Pt<sub>4</sub>Ti<sub>3</sub> in R-3; r2SCAN; formation energy from the elements -0.96 eV per atom
DyNa<sub>3</sub>Br<sub>6</sub> in R3; r2SCAN+rVV10; formation energy from the elements -1.93 eV per atom
CoLa<sub>2</sub>Ca<sub>2</sub> in P4/mmm; r2SCAN; formation energy from the elements 0.03 eV per atom
Bi<sub>2</sub>AlIn in I-42d; r2SCAN+rVV10; formation energy from the elements -0.01 eV per atom
C<sub>10</sub>H<sub>16</sub>MnO<sub>9</sub>S in P2<sub>1</sub>; r2SCAN+rVV10; formation energy from the elements -0.67 eV per atom
La<sub>4</sub>Sb<sub>2</sub>AsTe in P2/m; r2SCAN+rVV10; formation energy from the elements -1.70 eV per atom
ZrK<sub>2</sub>As<sub>2</sub>S<sub>6</sub> in P-3; r2SCAN+rVV10; formation energy from the elements -1.08 eV per atom
Ca2Ni2Ga in Immm; r2SCAN; formation energy from the elements -0.33 eV per atom